Simulation summary

Crystal & Symmetry & Theory & Remark & Formation energy referenced to the Cmmm phases of Na$_{3}$TlI$_{4}$ and Li$_{3}$TlI$_{4}$ [meV atom⁻¹] \\
\hline
I$_{4}$Li$_{2}$NaTl & #65 & PET-MAD-S 1.6+D3(BJ) (machine-learned potential) & doubtful: the cell and its end members may not have kept one structure & 30.38 \\